Compound & Symmetry & Theory & Result & measured \\
\hline
AlGaTa2V2 & Cmcm & DFT-r2SCAN & net magnetization 0.0 Bohr magnetons per atom & - \\
HSi9 & R-3m & DFT-PBE & volume per atom 20 Å³ per atom & - \\
CoCr4CuS8 & F-43m & DFT-r2SCAN & density ρ 4.07 g/cm³; E_hull (compound itself excluded from the hull) 5 meV/atom; cohesive energy (E_coh) 4.21 eV per atom; DOS at EF 0.51 per eV per atom & - \\
LaY3P4 & C2/m & r2SCAN+rVV10 & volume per atom 24 Å³ per atom & - \\
Al3BH16Li4 & I-4 & DD-RSH-CAM & calculated E_gap 8.5 eV & - \\
Be2NiSiS4 & Pmn21 & DFT-PBE & E_form -0.6 eV per atom & - \\
FeIrRh & P4/mmm & DFT-r2SCAN & highest magnetic moment on any atom 3.27 Bohr magnetons; saturation magnetisation μ_0M_s 0.00 T; absolute value of the spin polarization at EF 0.0 %; energetic preference for ferromagnetism over the lowest-lying alternative ordering -90 meV per magnetic atom & - \\
CsCuO2 & Cmcm & r2SCAN+U & E_form -1.2 eV per atom & - \\
CGeTaV & P-6m2 & DFT-r2SCAN & volume per atom 13 Å³ per atom & - \\
As2KPt2 & P4/nmm & DFT-r2SCAN & net magnetization 0.0 Bohr magnetons per atom & - \\
HLaMoSi & P4/nmm & DFT-r2SCAN & E_form -0.6 eV per atom & - \\
Ba2CrO6Os & R-3m & DFT-r2SCAN & calculated Eg (direct) 1.29 eV & - \\
B2NiV2 & Immm & DFT-r2SCAN & K0 279 GPa & - \\
PbPdY & P-62m & r2SCAN, from the elastic constants & polycrystalline P-wave velocity VP 3.67 km s⁻¹; S-wave velocity VS of the polycrystalline aggregate 1.77 km s⁻¹; Debye characteristic temperature from elastic data 212 K & - \\
GaInMgTe4 & I-4 & HSEsol & calculated E_gap 2.2 eV & - \\
KCaF3 & Pnma & DFT-HSE06 & calculated E_gap 9.1 eV & band gap = 10.86 eV \\